{"compound": "wurtzite BeO", "space_group": "P63mc", "measured": "band gap = 10.6 eV", "method": "DFT-HSE06", "theoretical energy band gap [eV]": 9.5}